- hexagonal HfTiN2 (space group P6_3/mmc): HSE06 density of states within about 0.4 eV of the Fermi energy 0.059 states/eV per atom